| Crystal | Space group | Functional | Remark | Result |
|---|---|---|---|---|
| MgFe(CO3)2 | #148 | r²SCANh | - | band gap by r2SCANh 2.87 eV; excess of the least direct gap over the band gap by r2SCANh 0.00 eV |
| MnTi5Nb18O36 | #143 | r²SCAN+U | - | shear modulus 64 GPa; Young's modulus 168 GPa |
| monoclinic AlNbO4 | - | hybrid DFT (HSE06) | - | calculated band gap 5.2 eV |
| BaMnGaF7 | #15 | DFT (r2SCAN) | - | shear modulus 28 GPa; Young's modulus 74 GPa |
| (011)-oriented HfZrO surface | #14 | DFT (r2SCAN) | on (011), next to Hf and Zr | energy of NH3's fragments side by side in r2SCAN -2.75 eV |
| (105)-oriented Cs4K2Au surface | #139 | DFT (r2SCAN) | - | surface energy 0.1 J/m² |
| (110)-oriented Al5Sb3Te3 surface | #25 | the study of adsorption in HSE06 (starting from r²SCAN+rVV10's structures) | - | adsorption energy of O by HSE06 -2.31 eV; adsorption energy of S by HSE06 -2.13 eV; adsorption energy of O less that of S by HSE06 -0.18 eV |
| Ba3OTe2 | #62 | hybrid DFT (HSE06) | - | calculated band gap 2.5 eV |
| In2AlP3 | I-4m2 | r²SCAN+rVV10 | - | density 4.09 g/cm³; energy above competing phases 15 meV/atom; cohesive energy 3.75 eV/atom |
| NaLaPb2 | P4/mmm | DFT (r2SCAN) | - | shear modulus 24 GPa; Young's modulus 62 GPa |
| CsCdInF6 | #74 | DFT (r2SCAN) | - | magnetic moment 0.0 μB per atom |
| Cu16Cd8Sn7SiTe32 | #121 | r²SCAN+rVV10 | - | formation energy -0.2 eV per atom |
| ZrNF | #14 | DFT (r2SCAN) | - | density 5.43 g/cm³; energy above competing phases -100 meV/atom; cohesive energy 6.62 eV/atom |
| TiWSi | #189 | DFT (r2SCAN) | - | magnetic moment 0.0 μB per atom |
| (100)-oriented rock salt ZrC surface | #225 | DFT (r2SCAN) | on (100), C next to Zr, H to C | energy of CH4's fragments side by side in r2SCAN 0.81 eV |
| Zn12W11O44(SO4) | C2 | r²SCANh | - | volume 11 Å³ per atom |